Computed values

Crystal & Symmetry & Theory & Remark & Energy of mixing from ZrTiTe4 and HfTiTe4 in the P2/m structure [meV/atom] \\
\hline
ordered Hf0.25Zr0.25Ti0.5Te2 & C2/m & HSE06+D3(BJ) & doubtful: it includes the strain energy of another functional's geometry & 0.101 \\